First-principles data

PET-OMat-S (machine-learned potential) predicts that CsNiFeAs2 in I-4m2 has an elastic stiffness c44 of 23.16 GPa.